DFT results

gas-phase dissociative ionization e⁻ + SnH2(NCMe) → SnH(NCMe)⁺ + H + 2 e⁻, NCMe: acetonitrile
functional: CCSD(T)//ωB97X-D3(BJ)
remark: not checked against measurements
0 K thermochemical threshold energy: 8.58 eV

AlN (wurtzite), Ca content 8.33% and Ti content 8.33% of cation sites, (0001) film, -3% biaxial strain, one Al40Ca4Ti4N48 SQS
functional: PBEsol
remark: not checked against measurements
clamped static relative permittivity perpendicular to the c axis: 9.26
clamped static relative permittivity along the c axis: 11.57

Cl_O in amorphous In-Zn oxide (In:Zn = 2:1), at an O site originally bonded to Zn at 1.87 Å, In at 2.04 Å, Zn at 2.05 Å
functional: DD-PBE0
remark: a learned potential made the glass; not checked against measurements; one site in one model
O vacancy filling energy relative to ½Cl2 (q = 0 empty, q = +1 filled, EF at the CBM, negative if exothermic): -1.45 eV
O vacancy filling energy relative to ½Cl2 (q = +2 empty, q = +1 filled, EF at the CBM, negative if exothermic): -2.88 eV

(0001)-oriented α-quartz (SiO2) with 9.7 × 10¹⁴ geminal surface hydroxyls per cm², etch step (*O)SiF3 + HCl(g) + H2O(g) → *OH + H2O(g) + SiClF3(g) (HCl breaking the last Si-O back bond, with H2O as the proton's relay; once the site has reacted with 1 HF), lateral cell size: 1.44 nm²
functional: HSE06-D3(BJ)//r2SCAN+rVV10 with a CCSD(T) cluster correction
remark: r2SCAN+rVV10 missed its lab check on barriers; a better way to the gas may need less; a proton is already shared or passed in the adsorbed state
ΔE_overall (maximum of later-state minus earlier-state energy, incl. desorption): 1.56 eV

Sn in place of one Al atom 4.1 Å below the Al/Co-terminated CoAl(110) surface
functional: rev-vdW-DF2
remark: this method missed its lab check on pure metals
Sn-for-Al substitution energy vs. α-Sn(s) and Al(s): 1.89 eV

a free-standing (100) film of 6 cation layers cut from monoclinic (P21/c) ZrO2, with 4 H2O taken up on each face per 28 Å² cell
functional: LDA on r2SCAN+rVV10 geometries
remark: not checked against measurements; some molecules are loosely bound and turn easily; sensitive to the arrangement of H
absolute electrostatic potential energy difference between the vacuum regions on either side of the slab: 0.09 eV

polar orthorhombic ZrO2 (space group Pca2_1) with 6.25% of the cations replaced by Y and 6.25% by Ta, Zr28Y2Ta2O64 SQS supercell, one configuration, matched to the polar phase's (001) plane at -2% biaxial strain, own lowest-energy orientation
functional: LDA
remark: not checked against measurements
shortest cell edge in the pseudocubic setting: 4.923 Å
intermediate pseudocubic lattice constant: 5.112 Å
longest pseudocubic axis: 5.236 Å

NH3* + Br* → NH2* + HBr* on Si-terminated tetragonal MoSi2(112)
functional: harmonic transition-state theory on optB88-vdW//rev-vdW-DF2
remark: the same calculation in rev-vdW-DF2 missed its lab check on barriers; a lower minimum lies just before the saddle
log10 k_fwd (s⁻¹ per site, unit coverages) at 200 °C: 2.5
log10 k_fwd (s⁻¹ per site, unit coverages) at 300 °C: 4.5
log10 k_fwd (s⁻¹ per site, unit coverages) at 400 °C: 5.9

Ru(dmbd)(CO)2 adsorbed on Ru(0001), dmbd: 2,3-dimethylbutadiene
functional: rev-vdW-DF2
nearest-neighbor distance from adsorbate Ru to surface Ru: 2.58 Å
shortest C-Ru distance (adsorbate C, surface Ru): 2.09 Å
shortest O-Ru distance (adsorbate O, surface Ru): 2.16 Å
d_max(Ru-C) within the adsorbate: 2.26 Å
longest carbon-carbon bond length in the adsorbate: 1.50 Å
d_max(C-O) within the adsorbate: 1.27 Å

gaseous HfCl4(PMe3)
functional: PBE0-D3(BJ)
dipole moment: 6.54 D
HOMO energy, E_HOMO: -7.64 eV
calculated ΔE_HOMO-LUMO: 5.93 eV
ZPE: 313.1 kJ/mol
S° at T = 298 K: 526 J/(mol K)
harmonic wavenumber of the most intense infrared absorption: 363 1/cm

interstitial Te inside the layer in free-standing monolayer 2H-WTe2
functional: rev-vdW-DF2
remark: the same atoms are lower as another defect; such values missed their lab check
(+1/0) CTL above the VBM: 0.44 eV
(+1/0) CTL below the CBM: 0.65 eV
(+1/0) charge transition level relative to the vacuum level: -4.45 eV
(0/-1) CTL above the VBM: 1.06 eV
(0/-1) CTL below the CBM: 0.04 eV
(0/-1) charge transition level relative to the vacuum level: -3.84 eV

Ta(NMe2)5 adsorbed on fluorinated monoclinic HfO2(-111), with 18.3 F per nm², associative (non-dissociative) adsorption at 0.76 nm⁻²
functional: r2SCAN+rVV10
remark: the surface is metastable, as it has a lower form; a bond of the surface opens
E_def(surface): 2.76 eV
deformation energy of the adsorbate: 1.79 eV
interaction energy of the deformed adsorbate and surface: -6.44 eV
ΔEc,nl on adsorption (nonlocal dispersion term): -0.48 eV